Relaxed structures from a DFT study of these cases:
- P on Si's site with added H near the interface of SiO2 on Si(001)
- P on Si's site near the interface of SiO2 on Si(001)

They can include metastable forms and reference structures, such as a clean host or a free molecule. Learned potentials proposed many of the starting structures, and made any amorphous part.

A periodic cell (H6O86PSi165, charge -1), relaxed in r2SCAN:
258
Lattice="12.1738 0 0 0 12.1738 0 -0.3008 0.1299 29.8115" pbc="T T T"
O 0.972 8.331 0.004
O 5.976 6.078 0.1
Si 9.368 11.254 0.112
O 3.815 1.393 0.214
Si 2.468 8.954 0.408
Si 2.265 0.927 0.543
O 10.423 10.093 0.485
Si 4.489 5.554 0.64
Si 11.735 7.681 0.641
Si 7.122 10.574 0.63
Si 5.295 1.922 0.701
Si 11.913 3.917 0.735
Si 7.465 6.629 0.666
Si 9.563 3.291 0.894
O 9.882 0.314 1.009
Si 2.325 10.986 1.688
Si 3.522 7.343 1.827
Si 6.116 0.083 1.931
Si 7.208 8.597 1.934
Si 10.912 9.436 1.931
Si 1.119 2.44 1.95
Si 8.418 4.977 2.033
Si 12.107 5.873 1.992
Si 4.829 3.74 2.072
Si 9.664 1.402 2.219
Si 5.328 8.017 3.245
Si 0.515 10.424 3.174
Si 4.174 11.566 3.155
Si 2.922 3.148 3.318
Si 1.768 6.649 3.269
Si 9.042 9.1 3.339
Si 7.807 0.697 3.439
Si 6.649 4.295 3.414
Si 10.25 5.563 3.393
Si 11.583 1.791 3.451
Si 3.544 1.229 4.569
Si 1.123 8.557 4.556
Si 4.748 9.808 4.638
Si 10.878 3.685 4.701
Si 2.366 4.924 4.731
Si 5.995 6.189 4.65
Si 8.439 10.97 4.679
Si 12.119 12.12 4.732
Si 7.206 2.491 4.793
Si 9.652 7.351 4.771
Si 1.774 0.622 6.025
Si 5.33 1.847 6.026
Si 4.202 5.541 6.047
Si 11.519 7.982 6.035
Si 2.925 9.166 5.988
Si 6.589 10.377 6.021
Si 9.065 3.08 6.087
Si 0.52 4.316 6.058
Si 7.801 6.745 6.073
Si 10.253 11.57 6.062
Si 5.975 0.031 7.386
Si 9.656 1.242 7.418
Si 1.139 2.464 7.383
Si 4.775 3.689 7.39
Si 8.43 4.908 7.425
Si 12.095 6.143 7.407
Si 3.558 7.36 7.393
Si 7.201 8.571 7.423
Si 10.873 9.771 7.435
Si 2.348 10.982 7.393
Si 7.8 0.65 8.754
Si 11.486 1.87 8.759
Si 2.956 3.096 8.752
Si 6.601 4.274 8.768
Si 10.264 5.53 8.769
Si 1.744 6.733 8.769
Si 5.381 7.949 8.776
Si 9.036 9.162 8.791
Si 0.523 10.413 8.778
Si 4.159 11.596 8.76
Si -0.082 0.076 10.143
Si 3.559 1.273 10.114
Si 7.203 2.462 10.147
Si 10.885 3.698 10.132
Si 2.354 4.901 10.138
Si 5.983 6.095 10.131
Si 1.113 8.563 10.107
Si 4.773 9.784 10.116
Si 8.428 11.019 10.124
Si 9.628 7.319 10.151
Si 2.945 9.153 11.447
Si 1.742 0.708 11.502
Si 5.362 1.87 11.513
Si 9.043 3.092 11.482
Si 0.545 4.285 11.514
Si 4.17 5.5 11.521
Si 7.799 6.687 11.514
Si 11.469 7.939 11.475
Si 6.59 10.414 11.469
Si 10.253 11.651 11.489
Si 2.344 11.002 12.749
Si -0.051 6.119 12.836
Si 3.539 7.348 12.837
Si 7.166 8.565 12.786
Si 10.822 9.783 12.787
Si 6.008 0.056 12.87
Si 9.684 1.32 12.882
Si 4.731 3.669 12.924
Si 8.416 4.854 12.905
Si 1.15 2.495 12.967
Si 8.954 9.215 14.118
Si 0.516 10.392 14.057
Si 4.133 11.579 14.146
Si 7.854 0.73 14.224
Si 10.305 5.511 14.176
Si 1.754 6.733 14.237
Si 5.357 7.997 14.173
Si 11.485 1.893 14.337
Si 6.551 4.238 14.286
Si 2.959 3.072 14.419
Si 9.661 7.401 15.381
Si 1.126 8.625 15.448
Si 5.938 6.171 15.502
Si 8.423 11.044 15.515
Si -0.114 12.103 15.503
Si 4.778 9.811 15.566
Si 3.57 1.115 15.654
Si 10.906 3.776 15.692
Si 7.135 2.408 15.753
Si 2.377 4.997 15.753
O -0.147 6.284 16.178
Si 7.917 6.605 16.647
Si 11.447 8.052 16.738
Si 2.831 9.388 16.827
Si 6.449 10.948 16.791
Si 10.387 11.113 16.831
Si 1.775 0.117 16.854
Si 8.859 3.576 16.907
Si 5.527 1.07 17.012
P 0.4 4.907 16.966
Si 4.282 5.579 17.056
O 8.254 5.082 17.162
O 10.851 9.605 17.189
O 2.335 10.841 17.388
H 4.781 4.355 17.749
O 7.807 7.647 17.901
O 1.073 3.473 18.074
H 10.164 11.902 18.075
O 1.282 0.838 18.217
O 3.06 8.418 18.152
O 6.848 10.183 18.207
O 11.683 7.567 18.314
O 9.164 3.08 18.443
Si 4.139 7.313 18.669
Si 11.822 6.035 18.787
Si 7.01 8.693 18.822
Si 1.56 2.254 18.961
O 10.335 5.43 18.998
O 5.521 8.093 19.016
Si 4.57 1.405 19.199
O 3.189 2.276 19.233
Si 9.608 4.126 19.607
O 4.292 12.076 19.801
O 5.619 2.157 20.196
O 0.469 6.014 20.176
O 3.693 6.729 20.15
O 7.833 8.82 20.205
O 0.768 2.089 20.395
O 8.337 4.65 20.428
O 10.66 3.401 20.555
H 2.151 10.962 20.614
O 6.026 5.718 20.831
H 2.371 7.832 20.97
Si 3.47 11.409 21.049
O 10.612 0.864 21.145
O 8.01 1.482 21.075
O 8.71 11.153 21.128
Si 11.54 2.214 21.167
Si 4.669 6.37 21.415
Si 6.552 2.026 21.505
Si 7.233 4.92 21.543
Si 8.154 9.688 21.526
Si 9.122 0.448 21.638
Si 0.541 6.785 21.595
O 1.663 7.944 21.616
O 4.29 10.155 21.675
O 11.318 7.489 22.008
O 6.716 3.506 22.147
O 3.332 0.355 22.219
O 5.036 7.717 22.218
O 3.965 5.265 22.364
O 9.282 9.02 22.449
O 6.783 9.767 22.375
O 5.867 1.05 22.618
Si 5.264 9.272 22.597
O 11.79 2.65 22.715
O 0.834 5.6 22.657
O 7.758 5.828 22.78
Si 4.347 1.128 23.201
O 3.931 2.684 23.171
O 9.971 4.568 23.201
Si 10.435 8.171 23.163
O 9.026 0.53 23.259
Si 3.881 4.224 23.6
Si 11.007 3.504 23.842
Si 8.951 5.64 23.856
O 9.73 7.033 24.088
Si 1.096 5.262 24.198
O 11.342 9.078 24.168
O 4.984 9.442 24.197
O 2.468 4.443 24.345
O 11.307 0.234 24.44
Si 9.856 0.93 24.575
O 4.266 0.45 24.681
O 10.1 2.516 24.743
O 5.056 4.515 24.687
O -0.096 4.307 24.754
O 1.714 11.996 24.939
O 1.173 6.637 25.031
O 4.803 7.056 25.138
O 8.397 5.106 25.271
Si 5.437 8.511 25.448
O 7.064 8.487 25.591
Si 0.233 12.143 25.578
Si 3.098 12.272 25.746
Si 11.2 9.343 25.771
O 9.087 0.44 25.889
Si 4.952 5.623 25.863
O 9.604 9.414 26.023
O -0.224 10.717 26.241
Si 1.128 7.357 26.472
O 2.267 8.509 26.506
O 0.323 1.29 26.558
O 11.868 8.112 26.608
Si 8.099 9.257 26.581
O 2.918 1.385 26.725
Si 7.754 5.07 26.743
O 3.306 10.998 26.717
O 3.688 5.252 26.78
O 6.289 5.752 26.752
O 7.483 10.742 26.795
O 4.825 8.977 26.88
O 7.451 3.548 27.182
Si 8.296 12.089 27.172
Si 3.326 9.475 27.252
Si 1.562 1.914 27.449
O 1.756 3.537 27.609
O 1.386 6.196 27.594
O 7.283 1.027 27.748
Si 2.481 4.996 27.813
O 8.738 5.861 27.766
O 8.214 8.468 27.987
Si 7.288 2.507 28.398
O 9.335 11.724 28.357
Si 8.749 7.152 28.782
O 3.021 9.388 28.843
O 1.275 1.205 28.881
H -0.16 4.289 29.138
O 5.895 2.596 29.237
H 6.038 10.487 29.195
O 8.562 2.796 29.344
O 3.159 5.145 29.281
O 10.275 7.418 29.327

A periodic cell (H6O86PSi165, net moment 1 μB), relaxed in r2SCAN:
258
Lattice="12.1738 0 0 0 12.1738 0 -0.3008 0.1299 29.8115" pbc="T T T"
O 0.974 8.33 0.002
O 5.981 6.075 0.103
Si 9.364 11.251 0.116
O 3.816 1.393 0.212
Si 2.469 8.951 0.407
Si 2.266 0.925 0.543
O 10.42 10.087 0.478
Si 4.492 5.556 0.639
Si 11.736 7.68 0.634
Si 7.119 10.569 0.63
Si 5.295 1.926 0.696
Si 11.912 3.913 0.73
Si 7.467 6.621 0.676
Si 9.565 3.285 0.893
O 9.886 0.303 1.019
Si 2.328 10.985 1.682
Si 3.524 7.342 1.826
Si 6.118 0.084 1.923
Si 1.119 2.439 1.948
Si 7.207 8.593 1.934
Si 10.912 9.434 1.924
Si 8.418 4.967 2.037
Si 12.107 5.871 1.984
Si 4.827 3.74 2.07
Si 9.666 1.398 2.221
Si 4.177 11.565 3.146
Si 5.329 8.014 3.242
Si 0.516 10.425 3.163
Si 2.922 3.147 3.313
Si 1.768 6.646 3.26
Si 9.043 9.099 3.332
Si 7.807 0.694 3.434
Si 11.585 1.791 3.45
Si 6.646 4.288 3.412
Si 10.251 5.561 3.387
Si 1.124 8.557 4.54
Si 3.547 1.226 4.559
Si 5.994 6.183 4.642
Si 4.752 9.809 4.629
Si 10.878 3.686 4.695
Si 2.366 4.923 4.722
Si 8.442 10.967 4.671
Si -0.048 12.117 4.723
Si 7.205 2.486 4.791
Si 9.652 7.349 4.762
Si 1.781 0.617 6.016
Si 5.329 1.839 6.021
Si 0.523 4.314 6.047
Si 4.201 5.536 6.039
Si 11.522 7.981 6.019
Si 2.926 9.165 5.97
Si 6.593 10.374 6.013
Si 10.259 11.567 6.047
Si 9.065 3.081 6.079
Si 7.799 6.741 6.06
Si 9.666 1.239 7.399
Si 1.144 2.462 7.367
Si 4.774 3.682 7.38
Si 8.426 4.91 7.416
Si -0.074 6.144 7.39
Si 3.559 7.362 7.374
Si 7.199 8.564 7.409
Si 10.878 9.767 7.418
Si 2.356 10.976 7.38
Si 5.979 12.199 7.381
Si 7.813 0.651 8.732
Si 11.496 1.864 8.74
Si 2.955 3.086 8.741
Si 10.27 5.53 8.747
Si 1.75 6.734 8.75
Si 6.593 4.279 8.759
Si 5.374 7.951 8.763
Si 9.039 9.152 8.766
Si 0.53 10.406 8.759
Si 4.165 11.581 8.755
Si -0.074 0.066 10.121
Si 3.558 1.257 10.1
Si 7.217 2.467 10.121
Si 10.899 3.698 10.1
Si 2.367 4.905 10.114
Si 5.964 6.103 10.122
Si 9.637 7.315 10.131
Si 1.122 8.561 10.092
Si 4.773 9.771 10.124
Si 8.428 11.007 10.088
Si 10.251 11.629 11.443
Si 1.745 0.677 11.494
Si 5.375 1.864 11.47
Si 9.063 3.105 11.451
Si 0.565 4.279 11.476
Si 4.157 5.501 11.529
Si 7.794 6.699 11.477
Si 11.481 7.937 11.457
Si 2.937 9.139 11.46
Si 6.604 10.419 11.453
Si 5.99 0.062 12.839
Si 9.671 1.296 12.809
Si -0.033 6.108 12.805
Si 7.185 8.57 12.763
Si 10.829 9.779 12.765
Si 2.331 10.975 12.777
Si 1.181 2.496 12.915
Si 4.77 3.653 12.886
Si 8.414 4.875 12.866
Si 3.514 7.34 12.875
Si 10.313 5.538 14.121
Si 5.379 8.004 14.14
Si 8.983 9.21 14.109
Si 0.493 10.348 14.093
Si 4.136 11.563 14.149
Si 7.83 0.759 14.167
Si 11.483 1.895 14.21
Si 6.585 4.236 14.262
Si 1.719 6.676 14.289
Si 3.014 3.03 14.359
Si 6.065 6.212 15.434
Si 9.742 7.416 15.407
Si 8.377 11.073 15.437
Si 10.766 3.717 15.498
Si 1.073 8.563 15.54
Si -0.105 12.163 15.45
Si 4.791 9.786 15.554
Si 3.578 1.099 15.662
Si 7.139 2.405 15.75
Si 2.54 4.93 15.707
Si 7.984 6.623 16.642
Si 10.281 11.416 16.743
Si 1.775 0.082 16.841
Si 11.282 8.453 16.845
Si 2.854 9.335 16.817
Si 6.455 10.937 16.781
Si 8.863 3.58 16.883
Si 5.543 1.046 17.006
Si 4.445 5.636 16.972
O 8.286 5.093 17.148
O 10.744 9.93 17.264
O 2.337 10.797 17.329
H 4.894 4.392 17.674
O 0.311 5.528 17.681
H 10.028 0.108 17.925
P 1.701 4.719 17.862
O 7.851 7.656 17.898
O 1.118 3.229 18.147
O 3.084 8.391 18.151
O 6.915 10.191 18.185
O 1.275 0.683 18.276
O 11.402 7.774 18.324
O 9.239 3.114 18.409
Si 4.196 7.302 18.655
Si 7.052 8.705 18.822
Si 11.657 6.293 18.868
O 5.556 8.127 19.003
Si 1.631 2.006 19.106
O 10.266 5.528 19.064
Si 4.665 1.309 19.227
O 3.234 2.118 19.299
Si 9.655 4.133 19.606
O 4.414 11.98 19.831
O 3.75 6.728 20.136
O 5.66 2.129 20.209
O 0.382 6.296 20.189
O 7.876 8.827 20.205
O 0.813 1.961 20.496
O 10.809 3.417 20.45
O 8.384 4.534 20.487
H 2.179 11.006 20.554
O 6.083 5.704 20.802
O 10.599 0.881 21.15
O 8.025 1.503 21.112
H 2.429 7.895 21.062
O 8.714 11.165 21.126
Si 3.502 11.367 21.054
Si 11.547 2.203 21.192
Si 4.72 6.347 21.396
Si 6.564 2.03 21.546
Si 8.139 9.709 21.535
Si 7.261 4.901 21.559
Si 9.12 0.45 21.664
Si 0.543 6.926 21.667
O 1.737 8.005 21.725
O 4.214 10.067 21.697
O 11.339 7.657 22.067
O 3.367 0.333 22.202
O 6.695 3.514 22.182
O 5.09 7.677 22.225
O 4.005 5.231 22.319
O 6.737 9.811 22.319
O 9.223 9.058 22.521
O 0.782 5.662 22.648
Si 5.255 9.24 22.601
O 5.876 1.054 22.651
O 11.773 2.669 22.723
O 7.78 5.841 22.772
Si 4.346 1.121 23.213
O 3.906 2.67 23.17
O 9.976 4.585 23.207
Si 10.407 8.247 23.231
O 9.034 0.52 23.28
Si 3.883 4.22 23.579
Si 11 3.519 23.862
Si 8.96 5.661 23.866
O 9.741 7.051 24.107
Si 1.084 5.298 24.184
O 11.304 9.155 24.235
O 5.001 9.423 24.199
O 2.461 4.485 24.289
O 11.306 0.241 24.466
Si 9.854 0.934 24.6
O 4.252 0.443 24.688
O 5.047 4.505 24.675
O 10.093 2.525 24.752
O -0.089 4.323 24.75
O 1.155 6.663 25.03
O 1.703 11.989 24.97
O 4.807 7.046 25.136
O 8.395 5.118 25.27
Si 5.444 8.497 25.457
O 7.072 8.48 25.609
Si 0.227 12.159 25.613
Si 11.188 9.379 25.845
Si 3.094 12.272 25.766
O 9.071 0.447 25.903
Si 4.947 5.611 25.857
O 9.595 9.422 26.102
O -0.24 10.755 26.312
Si 1.129 7.374 26.479
O 2.272 8.52 26.502
O 0.319 1.322 26.565
O 11.875 8.134 26.641
Si 8.078 9.26 26.621
O 2.916 1.392 26.735
Si 7.752 5.073 26.745
O 3.321 11.002 26.735
O 3.675 5.243 26.763
O 6.279 5.736 26.751
O 7.459 10.748 26.809
O 4.829 8.968 26.885
O 7.466 3.548 27.181
Si 8.277 12.092 27.184
Si 3.334 9.475 27.258
Si 1.563 1.927 27.459
O 1.753 3.547 27.619
O 1.389 6.206 27.592
O 7.264 1.031 27.755
Si 2.48 5.004 27.813
O 8.731 5.875 27.762
O 8.172 8.474 28.028
Si 7.285 2.512 28.4
O 9.322 11.729 28.363
Si 8.741 7.152 28.795
O 3.027 9.379 28.847
O 1.272 1.208 28.884
H -0.162 4.284 29.133
O 5.891 2.614 29.236
H 6.034 10.484 29.196
O 8.56 2.789 29.348
O 3.165 5.156 29.275
O 10.273 7.423 29.321

A periodic cell (H6O86PSi165, charge +1), relaxed in r2SCAN:
258
Lattice="12.1738 0 0 0 12.1738 0 -0.3008 0.1299 29.8115" pbc="T T T"
O 0.968 8.323 0.008
O 5.96 6.067 0.102
Si 9.341 11.252 0.099
O 3.8 1.38 0.219
Si 2.461 8.955 0.403
Si 2.245 0.923 0.53
O 10.384 10.079 0.477
Si 4.474 5.549 0.642
Si 11.729 7.678 0.64
Si 7.094 10.563 0.616
Si 5.284 1.911 0.688
Si 11.885 3.905 0.737
Si 7.453 6.612 0.656
Si 9.537 3.272 0.892
O 9.851 0.289 1.03
Si 2.293 10.982 1.685
Si 3.5 7.335 1.828
Si 6.088 0.067 1.926
Si 7.181 8.583 1.923
Si 10.88 9.429 1.922
Si 1.084 2.421 1.95
Si 8.384 4.954 2.031
Si 12.075 5.863 1.994
Si 4.8 3.724 2.064
Si 9.627 1.385 2.227
Si 5.303 8.001 3.242
Si 0.477 10.417 3.173
Si 4.141 11.553 3.151
Si 2.889 3.13 3.311
Si 1.739 6.635 3.264
Si 9.008 9.081 3.334
Si 7.768 0.674 3.446
Si 6.612 4.272 3.412
Si 10.211 5.541 3.391
Si 11.545 1.774 3.458
Si 1.08 8.539 4.549
Si 3.498 1.209 4.569
Si 5.947 6.162 4.645
Si 4.708 9.789 4.634
Si 10.823 3.664 4.707
Si 2.319 4.903 4.725
Si 8.393 10.942 4.684
Si 12.068 12.101 4.742
Si 7.152 2.466 4.798
Si 9.598 7.322 4.767
Si 1.726 0.599 6.029
Si 5.275 1.82 6.034
Si 4.151 5.514 6.044
Si 11.469 7.951 6.022
Si 2.884 9.141 5.983
Si 6.541 10.347 6.029
Si 9.004 3.058 6.097
Si 0.47 4.293 6.053
Si 7.744 6.711 6.073
Si 10.196 11.547 6.075
Si 9.578 1.219 7.437
Si 1.075 2.442 7.382
Si 4.706 3.662 7.394
Si 8.354 4.88 7.442
Si 12.037 6.117 7.404
Si 3.506 7.33 7.393
Si 7.128 8.524 7.428
Si 10.81 9.726 7.424
Si 2.299 10.951 7.389
Si 5.918 12.174 7.394
Si 7.716 0.633 8.786
Si 11.42 1.842 8.759
Si 2.885 3.067 8.756
Si 6.509 4.254 8.792
Si 10.201 5.504 8.765
Si 1.69 6.699 8.764
Si 5.312 7.902 8.806
Si 8.966 9.111 8.776
Si 0.467 10.358 8.753
Si 4.108 11.548 8.768
Si 3.487 1.231 10.102
Si 10.81 3.674 10.13
Si 2.292 4.875 10.146
Si 1.059 8.521 10.105
Si 4.698 9.734 10.146
Si 8.336 10.956 10.1
Si 12.011 12.183 10.1
Si 7.084 2.457 10.19
Si 5.89 6.052 10.198
Si 9.556 7.281 10.157
Si 1.673 0.59 11.442
Si 10.168 11.575 11.428
Si 8.957 3.089 11.482
Si 0.484 4.246 11.502
Si 7.735 6.652 11.546
Si 11.41 7.907 11.46
Si 2.867 9.095 11.486
Si 6.522 10.365 11.483
Si 5.217 1.854 11.571
Si 4.053 5.462 11.611
Si 9.541 1.233 12.768
Si 1.039 2.367 12.845
Si -0.127 6.088 12.826
Si 7.095 8.519 12.823
Si 10.76 9.747 12.77
Si 2.26 10.936 12.786
Si 3.449 7.325 12.941
Si 5.894 12.188 12.858
Si 8.333 4.823 12.969
Si 4.563 3.644 13.067
Si 11.35 1.795 14.132
Si 8.921 9.173 14.112
Si 0.406 10.377 14.094
Si 7.74 0.716 14.154
Si 10.278 5.507 14.209
Si 5.309 7.932 14.246
Si 4.08 11.456 14.164
Si 1.579 6.784 14.304
Si 6.461 4.192 14.366
Si 2.705 2.755 14.479
Si 8.319 11.044 15.412
Si 10.969 3.636 15.518
Si 9.626 7.4 15.46
Si 11.989 12.158 15.468
Si 5.879 6.114 15.594
Si 0.94 8.646 15.573
Si 4.721 9.731 15.634
Si 3.562 0.944 15.714
Si 7.157 2.367 15.767
P 1.162 3.639 16.218
Si 1.954 5.698 16.375
Si 7.886 6.555 16.715
Si 6.44 10.889 16.797
Si 10.182 11.429 16.761
Si 8.962 3.524 16.908
Si 11.148 8.48 16.904
Si 2.763 9.311 16.894
Si 1.709 12.198 16.873
Si 5.565 1.006 17.023
O 8.367 5.037 17.122
Si 4.203 5.683 17.183
O 10.599 9.949 17.334
O 2.193 10.743 17.417
O 0.96 6.174 17.588
O 1.288 3.224 17.788
H 4.448 4.356 17.818
H 9.906 0.162 17.905
O 7.79 7.543 18.008
O 7.003 10.156 18.166
O 1.215 0.695 18.276
O 3.03 8.43 18.259
O 9.316 3.105 18.446
O 11.311 7.776 18.363
O 10.836 5.23 18.663
Si -0.18 6.364 18.726
Si 4.176 7.398 18.796
Si 1.646 2.086 18.941
Si 7.071 8.699 18.878
O 5.53 8.243 19.055
Si 4.662 1.303 19.215
O 3.24 2.137 19.202
Si 9.845 4.243 19.497
O 4.385 11.977 19.801
O 5.661 2.12 20.189
O 8.62 5.006 20.221
O 0.512 6.373 20.161
O 7.9 8.842 20.248
O 0.79 2.262 20.29
O 3.79 6.812 20.276
O 10.708 3.52 20.615
O 6.199 5.817 20.73
H 2.186 11.062 20.683
O 8.067 1.374 20.961
O 10.704 0.938 21.065
Si 3.546 11.397 21.097
Si 11.588 2.302 21.158
H 2.498 8.01 21.234
O 8.932 11.116 21.154
Si 6.689 2.059 21.443
Si 7.479 5.051 21.369
Si 4.872 6.414 21.447
Si 9.239 0.457 21.602
Si 8.214 9.728 21.571
Si 0.588 6.987 21.656
O 4.262 10.086 21.718
O 1.712 8.136 21.776
O 7.027 3.579 21.87
O 11.342 7.643 22.042
O 3.525 0.401 22.205
O 5.268 7.744 22.259
O 6.799 9.962 22.314
O 4.211 5.267 22.356
O 0.869 5.711 22.612
O 9.203 8.988 22.588
Si 5.349 9.318 22.628
O 6.014 1.224 22.671
O 11.885 2.671 22.703
O 7.926 5.884 22.685
O 9.135 0.638 23.209
Si 4.479 1.202 23.231
O 3.986 2.733 23.193
O 10.039 4.55 23.232
Si 10.444 8.216 23.248
Si 3.993 4.275 23.614
Si 11.108 3.515 23.86
Si 9.023 5.643 23.857
O 9.836 7.007 24.148
Si 1.163 5.355 24.154
O 11.345 9.147 24.223
O 5.075 9.475 24.222
O 2.563 4.588 24.273
O 11.371 0.209 24.424
Si 9.94 0.945 24.572
O 4.349 0.495 24.693
O 0.023 4.344 24.716
O 5.137 4.527 24.735
O 10.242 2.517 24.783
O 1.788 12.004 24.937
O 1.193 6.716 25.005
O 4.835 7.077 25.141
O 8.366 5.119 25.23
Si 5.488 8.521 25.475
O 7.116 8.485 25.613
Si 0.302 12.152 25.571
Si 3.17 0.123 25.752
O 9.122 0.435 25.849
Si 11.235 9.388 25.833
Si 4.989 5.654 25.892
O 9.642 9.442 26.1
O -0.166 10.755 26.282
O 0.374 1.318 26.521
Si 1.165 7.397 26.468
O 2.311 8.54 26.504
O -0.264 8.148 26.642
Si 8.124 9.276 26.616
O 2.965 1.405 26.732
Si 7.769 5.1 26.73
O 3.382 11.021 26.721
O 3.717 5.268 26.788
O 6.318 5.808 26.786
O 7.498 10.762 26.784
O 4.867 8.981 26.904
Si 8.314 12.113 27.142
O 7.453 3.587 27.185
Si 3.369 9.498 27.263
Si 1.596 1.932 27.436
O 1.775 3.554 27.592
O 1.411 6.214 27.567
O 7.293 1.059 27.682
O 8.777 5.893 27.728
Si 2.495 5.011 27.803
O 8.205 8.495 28.029
Si 7.281 2.518 28.376
O 9.327 11.756 28.355
Si 8.751 7.155 28.778
O 1.276 1.221 28.862
O 3.028 9.407 28.85
H -0.178 4.271 29.141
O 5.888 2.576 29.224
H 5.999 10.478 29.188
O 8.55 2.781 29.339
O 3.146 5.15 29.282
O 10.274 7.415 29.329
